{"formula": "YF3", "sg": "Pnma", "xc": "PBE0@PBE", "calculated band gap [eV]": 10.88}
{"formula": "AsGa2InSb2", "sg": "P3m1, no. 156", "xc": "PBEsol", "V/N [A^3/atom]": 28.6}